compound  case  method  remark  vacuum level at the polarization's positive face minus that at its negative face [eV]
a free-standing (011) film of 8 cation layers cut from polar orthorhombic (Pca21) Hf0.5Zr0.5O2  polar axis c, Hf and Zr in alternate planes, with 2 H2O taken up on each face per 37 Å² cell  LDA on r2SCAN+rVV10 geometries  not checked against measurements; it may have no barrier to the lower form; sensitive to the arrangement of H; only metastable  -1.98
slab model of the orthorhombic Pca21 ZrO2 (011) surface (free-standing, 8 cation layers)  polar axis c, with 1 × (O²⁻ added on the positive face and O²⁻ taken off on the negative face) per 38 Å² cell  r2SCAN+rVV10  not checked against measurements; it may have no barrier to the lower form; only metastable  1.43
a free-standing (101) film of 8 cation layers cut from polar orthorhombic (Pca21) HfO2  polar axis c, with 1 × (O replaced by NH) on each face per 36 Å² cell  r2SCAN on r2SCAN+rVV10 geometries  not checked against measurements; it may have no barrier to the lower form; sensitive to the arrangement of H; only metastable  -1.88